gaseous SO2Cl2⁺, doublet, cation of: sulfuryl chloride by ωB97X-D3(BJ) → zero-point energy correction 0.282 eV, minimum harmonic frequency ω$_{min}$ 159 cm-1, maximum harmonic wavenumber ν̃_max 1194 cm-1
bare W(110) surface, reaction HfI4 → HfI3* + I* at a full inhibitor layer of pyridine (bound by pyridine → C5H4N* + ½ H2; 4.7 per nm²), less one molecule per cell,, cell footprint 1.48 nm², gas pressure set to 10 Pa by transition-state theory on rev-vdW-DF2//r2SCAN+rVV10 (remark: not checked against measurements; from a constrained structure, not a true saddle; the inhibitors move aside, over an unknown barrier; the rate leaves out the wait in a deeper state, so may be far too fast; the top may be a constrained point on the way into the layer; with estimated vibrations) → log10 of the net turnover frequency in s⁻¹ at 150 °C, neglecting competing reactions 4.0, log10 of the net turnover frequency in s⁻¹ at 250 °C, neglecting competing reactions 3.7, log10 of the net turnover frequency in s⁻¹ at 350 °C, neglecting competing reactions 3.0